Calculated properties

Ca2In2I5Cl (space group Amm2); r²SCAN (remark: doubtful); electron band mass 1.60 m0